When orthorhombic BiAgSCl$_{2}$ (#63) is calculated with r2SCAN meta-GGA, the abs(E$_{c}$↑ − E$_{c}$↓) is 0.00 eV, the CB to CB+1 separation ΔE at the CBM k-point is 0.76 eV, the minimum splitting between the top two valence bands near the VBM is 0.39 eV, the minimum eigenvalue of the hole effective-mass tensor is 0.70 m0, the hole effective mass in the heaviest direction is 3.69 m0 and the absolute VBM offset between spin channels is 0.00 eV. We ran a calculation of effective masses (r2SCAN on HSE06's structure, without spin-orbit coupling) on AgPtPS2 (P21/c) and found that its abs(E$_{c}$↑ − E$_{c}$↓) is 0.00 eV, its CB to CB+1 separation ΔE at the CBM k-point is 0.39 eV, its minimum splitting between the top two valence bands near the VBM is 0.00 eV, its minimum eigenvalue of the hole effective-mass tensor is 1.28 m0, its hole effective mass in the heaviest direction is 4.48 m0 and its absolute VBM offset between spin channels is 0.00 eV. We ran a calculation of effective masses (r2SCAN on HSE06's structure, without spin-orbit coupling) on tetragonal Li$_{10}$SiP$_{2}$S$_{12}$ (#105) and found that its abs(E$_{c}$↑ − E$_{c}$↓) is 0.00 eV, its CB to CB+1 separation ΔE at the CBM k-point is 0.56 eV, its minimum splitting between the top two valence bands near the VBM is 0.00 eV, its minimum eigenvalue of the hole effective-mass tensor is 5.65 m0, its hole effective mass in the heaviest direction is 5.68 m0 and its absolute VBM offset between spin channels is 0.00 eV. We ran a calculation of effective masses (r2SCAN on HSE06's structure, without spin-orbit coupling) on orthorhombic GaMg$_{2}$AsN$_{4}$ (#31) and found that its abs(E$_{c}$↑ − E$_{c}$↓) is 0.00 eV, its CB to CB+1 separation ΔE at the CBM k-point is 1.86 eV, its minimum splitting between the top two valence bands near the VBM is 0.04 eV, its minimum eigenvalue of the hole effective-mass tensor is 0.69 m0, its absolute VBM offset between spin channels is 0.00 eV and its splitting between the top two valence bands at the VBM is 0.09 eV. We ran a calculation of effective masses (r2SCAN on HSE06+D3's structure, without spin-orbit coupling) on Bi2In4Se9 (P21/m) and found that its abs(E$_{c}$↑ − E$_{c}$↓) is 0.00 eV, its CB to CB+1 separation ΔE at the CBM k-point is 0.32 eV, its minimum splitting between the top two valence bands near the VBM is 0.03 eV, its minimum eigenvalue of the hole effective-mass tensor is 0.61 m0, its hole effective mass in the heaviest direction is 4.77 m0 and its absolute VBM offset between spin channels is 0.00 eV. When orthorhombic WBa$_{2}$O$_{5}$ (#62) is calculated with a calculation of effective masses (r2SCAN on HSE06's structure, without spin-orbit coupling), the abs(E$_{c}$↑ − E$_{c}$↓) is 0.00 eV, the CB to CB+1 separation ΔE at the CBM k-point is 0.00 eV, the minimum splitting between the top two valence bands near the VBM is 0.00 eV, the minimum eigenvalue of the hole effective-mass tensor is 3.84 m0, the hole effective mass in the heaviest direction is 8.80 m0 and the absolute VBM offset between spin channels is 0.00 eV. When PbB4O7 (Pmn21) is calculated with a calculation of effective masses (r2SCAN on HSE06's structure, without spin-orbit coupling), the abs(E$_{c}$↑ − E$_{c}$↓) is 0.00 eV, the CB to CB+1 separation ΔE at the CBM k-point is 1.07 eV, the minimum splitting between the top two valence bands near the VBM is 0.17 eV, the minimum eigenvalue of the hole effective-mass tensor is 1.51 m0, the hole effective mass in the heaviest direction is 2.59 m0 and the absolute VBM offset between spin channels is 0.00 eV. When Li2CaSiO4 (I-42m) is calculated with a calculation of effective masses (r2SCAN on HSE06's structure, without spin-orbit coupling), the abs(E$_{c}$↑ − E$_{c}$↓) is 0.00 eV, the CB to CB+1 separation ΔE at the CBM k-point is 0.75 eV, the minimum splitting between the top two valence bands near the VBM is 0.23 eV, the minimum eigenvalue of the hole effective-mass tensor is 2.91 m0, the hole effective mass in the heaviest direction is 3.31 m0 and the absolute VBM offset between spin channels is 0.00 eV. We ran r2SCAN meta-GGA on BiInTe (Pnma) and found that its abs(E$_{c}$↑ − E$_{c}$↓) is 0.00 eV, its CB to CB+1 separation ΔE at the CBM k-point is 1.52 eV, its minimum splitting between the top two valence bands near the VBM is 0.03 eV, its minimum eigenvalue of the hole effective-mass tensor is 0.35 m0, its hole effective mass in the heaviest direction is 3.05 m0 and its absolute VBM offset between spin channels is 0.00 eV. We ran r2SCAN meta-GGA on cubic rubidium silver bismuth chloride (#225) and found that its abs(E$_{c}$↑ − E$_{c}$↓) is 0.00 eV, its CB to CB+1 separation ΔE at the CBM k-point is 1.99 eV, its minimum splitting between the top two valence bands near the VBM is 0.65 eV, its minimum eigenvalue of the hole effective-mass tensor is 0.45 m0, its hole effective mass in the heaviest direction is 0.45 m0 and its absolute VBM offset between spin channels is 0.00 eV. We ran r2SCAN meta-GGA on orthorhombic HfGeTe$_{4}$ (#36) and found that its abs(E$_{c}$↑ − E$_{c}$↓) is 0.00 eV, its CB to CB+1 separation ΔE at the CBM k-point is 0.00 eV, its minimum splitting between the top two valence bands near the VBM is 0.16 eV, its minimum eigenvalue of the hole effective-mass tensor is 0.29 m0, its hole effective mass in the heaviest direction is 0.87 m0 and its absolute VBM offset between spin channels is 0.00 eV. We ran r2SCAN meta-GGA on rhombohedral Bi$_{2}$GeTe$_{4}$ (#166) and found that its abs(E$_{c}$↑ − E$_{c}$↓) is 0.00 eV, its CB to CB+1 separation ΔE at the CBM k-point is 0.09 eV, its minimum splitting between the top two valence bands near the VBM is 0.77 eV, its minimum eigenvalue of the hole effective-mass tensor is 0.08 m0, its hole effective mass in the heaviest direction is 1.22 m0 and its absolute VBM offset between spin channels is 0.00 eV.